Simulation summary

DFT-PBEsol gives the (01$\bar{1}$6) Cs$_7$Ag$_3$ surface (#164) a surface energy per unit area of 0.13 J m-2.
r²SCAN+rVV10 gives the (101) surface of Rb3AsTe3 (C2/c) a surface energy per unit area of 0.27 J m-2.